At the HSE06-D3(BJ)//r2SCAN+rVV10 level, the reaction N (adatom) + Ge (top layer) → N (top layer) + Ge (adatom) (an adatom's exchange into the top layer) on clean Ge(001) 2×1 (2.56 nm² surface cell) (remark: not checked against measurements; its electronic state is in doubt) shows an energy of the products relative to the reactants of 0.09 eV and a ΔEr (product at best site found) of -0.13 eV. According to optB88-vdW//rev-vdW-DF2, the formation of CH2CHCH2* and H* from CH3CHCH2* on the Co/Si-terminated CoSi(100) slab at an initial coverage of 15.4 Si* per nm² (surface cell area 1.17 nm²) (remark: not checked against measurements; the surface itself rearranges; the layer rearranges into a higher form than its reference, and a lower one may exist) has a ΔrE for separately adsorbed species of -0.15 eV. At the r2SCAN+rVV10//rev-vdW-DF2 level, *SiH3Cl → *SiH3 + *Cl on NbSi2(10-12) (Si-terminated) (remark: not checked against measurements) shows a ΔrE for separately adsorbed species of -0.70 eV. At the rev-vdW-DF2 level, the reaction cymene* → cyclo[C(CH(CH2)(CH3))CHCHC(CH3)CHCH]* + H* on Ru(10-15) (cymene: p-cymene) (remark: not checked against measurements) shows a ΔrE for separately adsorbed species of -0.39 eV. According to RPBE//rev-vdW-DF2, the dissociation of SiH3Cl* into SiH3* and Cl* on the Si-terminated TiSi(210) surface (lattice parameters b < c < a) (remark: not checked against measurements) has a ΔrE for separately adsorbed species of -0.29 eV. At the RPBE//rev-vdW-DF2 level, the reaction Ti(N(CH3)2)2Cl2* + H* → Ti(N(CH3)2)2Cl* + HCl* on Si-terminated C54-TiSi2(111) (remark: this method puts whole depositions too far uphill) shows a ΔrE for separately adsorbed species of 1.12 eV. According to RPBE//r2SCAN+rVV10, the reaction H* + H* → H2(g) (recombinative desorption) at two top atoms that surface each other across a trough (Ge-H and Ge-H) on H-covered Ge(110) (1.36 nm² cell) (remark: not checked against measurements) has a reaction energy including product desorption of 1.26 eV, a ΔEr to the adsorbed product state, prior to desorption of 1.27 eV and a desorption energy of the volatile product of -0.01 eV. According to rev-vdW-DF2, the surface reaction C2H4_ads → CH2CH_ads + H_ads on single-crystal Mo(321) (remark: not checked against measurements) has a ΔrE for separately adsorbed species of -0.48 eV. At the RPBE//rev-vdW-DF2 level, Al(C2H5)3I* dissociation into Al(C2H5)2I* and C2H5* on the Al-terminated θ-CuAl2(001) surface (remark: this method puts whole depositions too far uphill) shows a ΔrE for separately adsorbed species of -0.49 eV. At the rev-vdW-DF2 on r2SCAN+rVV10 geometries level, the reaction Sc-O + H2O → Sc-OH + H-O of one molecule with one Sc-O bond in Sc2O3 (amorphous) (reaction at one typical 2.31 Å bond, where the attacked Sc has 7 O ligands and the departing O binds 4 Sc at 90°, 100° and 132° to that bond) (remark: the same calculation in r2SCAN+rVV10 missed its lab check on reaction energies; a learned potential made the glass; other bonds change too; the search is unsure in glasses with a metal) shows a ΔE_rxn (vs. free molecule + empty glass, negative = favourable) of 1.41 eV. According to rev-vdW-DF2 on r2SCAN+rVV10 geometries, the reaction Si-C + H2O → Si-OH + H-C of one molecule with one Si-C bond in hydrogenated amorphous silicon carbide (a-SiC:H, 42 at.% H, Si40C44H60 cell) (typical-bond average, N = 3) (remark: the same calculation in r2SCAN+rVV10 missed its lab check on reaction energies; the glass is a bond-switching model) has a ΔE_rxn (vs. free molecule + empty glass, negative = favourable) of 0.72 eV. At the optB88-vdW//r2SCAN+rVV10 level, the reaction [CHO2]* + Mo(CO)6 → [CHO2]Mo(CO)5* + CO at a full inhibitor layer of HCOOH (bound by HCOOH + OH* → CHO2* + H2O; 4.1 per nm²), less one molecule per cell, on amorphous SiO2 with 4.1 OH per 100 Å² of surface (1.45 nm² supercell) (remark: not checked against measurements; one patch of a glass that a learned potential made; the slab has a lower form) shows an E(adsorbed products) − E(separated reactants) of -0.13 eV and an energy of the separated products relative to the separated reactants of 0.08 eV. At the optB88-vdW//rev-vdW-DF2 level, the reaction AlH2(Me-amd)* → AlH(Me-amd)* + H* on Rh(111) (Me-amd: N,N'-dimethylacetamidinate) (remark: this method puts whole depositions too far uphill; a bond is so stretched that an adsorbate may be little more than its pieces) shows a ΔrE for separately adsorbed species of -0.13 eV. At the r2SCAN+rVV10//rev-vdW-DF2 level, C2H2* → 2 CH* on Si-terminated CoSi2(111) (remark: not checked against measurements) shows a ΔrE for separately adsorbed species of 1.72 eV. At the rev-vdW-DF2 level, the IrF6 + B → IrF5 + BF reaction with all species adsorbed on Ir(211) (remark: this method puts whole depositions too far uphill) shows a ΔrE for separately adsorbed species of -2.51 eV. At the rev-vdW-DF2 level, splitting of Rh(C2H5)Cl2* into RhCl2* + C2H5* on the mixed aluminum/rhodium-terminated RhAl(110) surface (remark: this method puts whole depositions too far uphill) shows a ΔrE for separately adsorbed species of -0.07 eV. According to r2SCAN+rVV10, the reaction pyrrole → NC4H4* + H* (by N-H scission) on amorphous HfO2 with 6.7 OH per 100 Å² of surface (1.19 nm² supercell) (remark: not checked against measurements; one patch of a glass that a learned potential made) has a ΔEr for forming the adsorbed products from the non-interacting reactants, with the surface annealed of -0.69 eV. According to rev-vdW-DF2, the reaction CH3CH(OH)CH2NCH2* → CH3CH(O)CH2NCH2* + H* on Ni-terminated δ-Ni2Si(100) (axes b < a < c) (remark: not checked against measurements) has a ΔrE for separately adsorbed species of -0.44 eV. According to r2SCAN+rVV10, the reaction N-H* + Ta(NtBu)(NMe2)3 → N-Ta(NHtBu)(NMe2)3* (Ta(NtBu)(NMe2)3 = (tert-butylimido)tris(dimethylamido)tantalum) on amorphous Si3N4 with 4.3 NH2 and 4.3 NH per nm² (1.16 nm² cell) (remark: not checked against measurements; its edge-sharing tetrahedra may be unusually reactive; one patch of a glass that a learned potential made; the slab has a lower form) has an E(adsorbed products) − E(separated reactants) of -1.40 eV. At the r2SCAN+rVV10//rev-vdW-DF2 level, the surface reaction SiH2Cl2_ads → SiH2Cl_ads + Cl_ads on single-crystal W(110) (remark: not checked against measurements) shows a ΔrE for separately adsorbed species of -0.90 eV. According to HSE06-D3(BJ)//r2SCAN+rVV10, the reaction [C6H6N]* + MoO2Cl2 → Cl* + [C6H6N]MoO2Cl at a full inhibitor layer of aniline (bound by aniline + OH* → C6H6N* + H2O; 4.3 per nm²), less one molecule per cell, on amorphous InGaZnO4 with 6.9 OH per 100 Å² of surface (1.16 nm² supercell) (remark: not checked against measurements; in the adsorbed product the ligand only bridges to the surface; one patch of a glass that a learned potential made; the slab has a lower form) has an E(adsorbed products) − E(separated reactants) of -0.63 eV. According to RPBE//rev-vdW-DF2, the reaction H2* + I* → HI* + H* on Al-terminated γ-TiAl(110) (remark: not checked against measurements) has a ΔrE for separately adsorbed species of 0.77 eV. According to rev-vdW-DF2, the reaction SiH2I2* → SiHI2* + H* on Si-terminated ZrSi2(021) (axes c < a < b) (remark: not checked against measurements) has a ΔrE for separately adsorbed species of -1.25 eV. At the rev-vdW-DF2 level, the reaction Al(CH3)2Cl* + CoCl2* → Al(CH3)2Cl2* + CoCl* on the Al/Co-terminated CoAl(110) surface (remark: this method puts whole depositions too far uphill; a bond is so stretched that an adsorbate may be little more than its pieces; a pose with a barely broken bond is lower; the program warned about an electronic state) shows a ΔrE for separately adsorbed species of -0.66 eV. At the RPBE//rev-vdW-DF2 level, the CH3CH(CH)NC(CH3)O + O → CH3CH(C)NC(CH3)O + OH reaction with all species adsorbed on Co(0001) (remark: not checked against measurements) shows a ΔrE for separately adsorbed species of 0.14 eV. At the RPBE//r2SCAN+rVV10 level, the reaction Si2H6(g) → Si2H5* + H* (dissociative adsorption) at two neighbouring rebonded atoms at a step's foot (bare Si and bare Si) on clean stepped Si(001)-2×1 with rebonded SB steps (4.73 nm² surface cell) (remark: not checked against measurements; a structure isn't fully relaxed; its electronic state is in doubt; the steps were kept buckled, though a level form with spins is lower in some methods) shows an energy of reaction, from isolated reactants to product of -1.71 eV. At the HSE06-D3(BJ)//r2SCAN+rVV10 level, the reaction SiH2* → SiH* + H* (decomposition of an adsorbed fragment; the group's H moves to a surface Ge atom that is bonded to its site) bridging neighbouring atoms of two dimers in one row (Ge and Sn) on Ge(001)-(2×1) with no spectator adsorbates around the reaction site (2.56 nm² surface cell) (remark: not checked against measurements; the initial surface has a lower form; the surface rearranged as it relaxed) shows a ΔEr (product at best site found) of -0.23 eV. According to RPBE//rev-vdW-DF2, the reaction CH3NC(CH3)NCHO* + O* → CH3NC(CH3)NCO* + OH* on Cu(111) (remark: not checked against measurements) has a ΔrE for separately adsorbed species of 0.22 eV. At the rev-vdW-DF2 level, the surface reaction CH3NC* → CH2NC* + H* on the Si-terminated MnP-type RhSi(011) surface (axes b < a < c) (remark: not checked against measurements) shows a ΔrE for separately adsorbed species of 0.13 eV. At the HSE06-D3(BJ)//r2SCAN+rVV10 level, the reaction [C3H7O]* + MoCl5 → Cl* + [C3H7O]MoCl4 at a full inhibitor layer of isopropanol (bound by iPrOH + OH* → C3H7O* + H2O; 3.6 per nm²), less one molecule per cell, on amorphous Al2O3 with 7.2 OH per 100 Å² of surface (1.11 nm² supercell) (remark: not checked against measurements; one patch of a glass that a learned potential made; the slab has a lower form) shows an E(adsorbed products) − E(separated reactants) of -1.76 eV and an energy of the separated products relative to the separated reactants of -0.64 eV. According to r2SCAN+rVV10//rev-vdW-DF2, the reaction SiH2OC(CH3)(CHC(CH3)(O))* → acac* + SiH2* on Ni/Si-terminated NiSi(010) (axes b < a < c) (acac: acetylacetonate) (remark: not checked against measurements) has a ΔrE for separately adsorbed species of -0.63 eV. At the optB88-vdW//rev-vdW-DF2 level, the reaction NH3* + I* → NH2* + HI* on Ru/Si-terminated CsCl-type RuSi(110) (remark: not checked against measurements) shows a ΔrE for separately adsorbed species of 1.66 eV.